Calculated properties

With r2SCAN, we obtain for Nb2Ta in Cmmm an imaginary part of the dielectric constant due to interband transitions at 3 eV of 19 and an imaginary part of the dielectric constant due to interband transitions at 5 eV of 23. Calculations on FeIn2O8Te in Cmmm with r2SCAN+U yield a formation energy from the elements of -1.5 eV per atom.